First-principles data

Q: What does r²SCAN give for a TlCdSbBr6(11-20) slab [P312] (film thickness 7.1 Å)?
A: The calculated E_gap is 3.39 eV.

Q: What does HSE06 give for Au6Ag5Sn [C2/m]?
A: The calculated E_gap is 0.00 eV.

Task: estimate the OFR2 result for CrMoB2 [Amm2].
Answer: calculated E_gap 0.00 eV

Q: What does HSE06 give for YZn2Ga [P63/mmc]?
A: The calculated E_gap is 0.00 eV.

Q: What does HSE06+D3(BJ) give for a sheet of GdSI [Pmmn] (2 monolayers)?
A: The calculated E_gap is 3.36 eV.

In experiments on bulk PbO (phase not stated), the band gap is 1.9 eV (298 K).
Q: What does r²SCAN give for a sheet of PbO [P63mc] (2 monolayers)?
A: The calculated E_gap is 2.32 eV.

Q: What does r²SCAN+D3(BJ)-ATM give for FrRbO4 [C2/m]?
A: The calculated E_gap is 0.00 eV.

Task: estimate the HSE06 result for ScMnS2 [P4/mmm].
Answer: calculated E_gap 0.00 eV